At the r²SCAN+D4 level, the (11-20) face of RbLaS₂ [R-3m, rhombohedral] (4.3 Å slab) shows a valence band maximum below the vacuum level of 5.0 eV. At the DFT (PBEsol) level, a (11-20) film of SrHgO2 (about 12 Å thick) shows a valence band maximum below the vacuum level of 4.5 eV. At the mTASK level, the (100) surface of YSc2N3 [P21/m] (5.6 Å film) shows a valence band maximum below the vacuum level of 2.0 eV. At the r2SCAN meta-GGA level, the (11-20) surface of FeLa$_{2}$O$_{6}$Pd [R-3] (8.5 Å slab) (remark: not the ground state) shows a valence band maximum below the vacuum level of 5.3 eV. According to HSE06 hybrid DFT, the (100) surface of MgZnO2 [Pmmn] (7.5 Å film) has a valence band maximum below the vacuum level of 5.7 eV. At the WC level, the (010) surface of Ca$_{3}$Cu$_{2}$O$_{5}$ [Immm] (3.8 Å slab) shows a valence band maximum below the vacuum level of 4.0 eV. According to HSE06 hybrid DFT, the (100) surface of Ag$_{2}$AsS$_{4}$Tl [I222] (10.0 Å slab) has a valence band maximum below the vacuum level of 5.9 eV. According to HSE06 hybrid DFT, the (11-20) surface of cesium strontium bromide [R-3] (8.1 Å slab) has a valence band maximum below the vacuum level of 7.3 eV.